Computed values

When the (100) surface of YNbN2 (Pnma) (14.0 Å film) is calculated with AM05, the WF is 3.3 eV.
We ran MS-PBEl on ScPd<sub>2</sub>In<sub>2</sub>(0001) (P-3m1) (thickness t = 16.4 Å) and found that its WF is 4.0 eV.
When the (110) surface of TaNiAl2 (P4/mmm) (8.0 Å film) is calculated with HSE03+SOC, the WF is 4.4 eV.
We ran r2SCAN+SOC on Ir<sub>2</sub>AuZn<sub>3</sub>(110) (P4/mmm) (thickness t = 8.7 Å) and found that its WF is 5.0 eV.
When a (110) film of ThSb (about 11 Å thick) is calculated with DFT-PBEsol, the WF is 3.6 eV.
When a thin (311)-oriented layer of IrSn<sub>2</sub> (~8 Å thick, outermost Sn replaced by Pb) is calculated with BEEF-vdW, the WF is 4.4 eV.
When ZrTa<sub>2</sub>Al<sub>4</sub>(101) (I4/mmm) (thickness t = 4.2 Å) is calculated with DFT (r2SCAN), the WF is 4.5 eV.
We ran hybrid DFT (HSE06) on the (001) surface of Au3Ag6In2 (C2/m) (10.1 Å film) and found that its WF is 4.2 eV.
When the (110) surface of Sc8C2O (C2/m) (5.6 Å film) is calculated with HSEsol, the WF is 3.0 eV.
We ran r2SCAN+rVV10 on ZrNi<sub>2</sub>Si<sub>2</sub>(100) (I4/mmm) (thickness t = 5.6 Å) and found that its WF is 4.6 eV.
When SrIn<sub>2</sub>Bi(100) (Pmmn) (thickness t = 9.7 Å) is calculated with hybrid DFT (HSE06), the WF is 3.5 eV.
We ran DFT (LDA) on an As substitutional on Te (2-fold site) in a sheet of GeTe (germanium monotelluride) (1 in every 16 substituted) and found that its WF is 4.7 eV.
We ran DFT-PBEsol on the (11-20) surface of ZrCuGa (P-6m2) (4.1 Å film) and found that its WF is 4.4 eV.
When Zr<sub>4</sub>N(110) (Cmce) (thickness t = 11.1 Å) is calculated with hybrid DFT (HSE06), the WF is 2.9 eV.
We ran rev-vdW-DF2 on Hf<sub>6</sub>AuAs<sub>2</sub>(10-10) (P-62m) (thickness t = 19.3 Å) and found that its WF is 4.1 eV.
We ran DFT (r2SCAN) on a neutral Pt-site vacancy (next to 5 Se and 1 Te) in a sheet of Pt<sub>2</sub>Se<sub>3</sub>Te (periodic cell with 24 atoms) (remark: doubtful) and found that its WF is 5.3 eV.